DFT results

* orthorhombic Cu$_2$AgZn [Cmcm]: r2SCAN meta-GGA reflectance at a wavelength of 450 nm 63 %, reflectance at a wavelength of 550 nm 81 %, reflectance at a wavelength of 633 nm 89 %, reflectance at a wavelength of 650 nm 89 %
* monoclinic Na$_4$Ga$_2$S$_5$ [P2$_1$/c]: r2SCAN meta-GGA 44 component of the elastic stiffness tensor in Voigt notation 18.3 GPa, 55 component of the elastic stiffness tensor in Voigt notation 19.8 GPa, 66 component of the elastic stiffness tensor in Voigt notation 20.7 GPa, 15 component of the elastic stiffness tensor in Voigt notation 5.5 GPa, 25 component of the elastic stiffness tensor in Voigt notation 2.6 GPa, 35 component of the elastic stiffness tensor in Voigt notation 5.1 GPa
* trigonal BaCa$_2$S$_3$ [P$\bar{3}$m1]: r²SCAN+rVV10 in-plane (ab) hole effective mass 0.98 m_e, m*$_h$,∥c 0.68 m_e
* monoclinic Hf$_2$TeS$_6$ [C2/m]: r²SCAN+rVV10 effective mass of electrons 0.58 m_e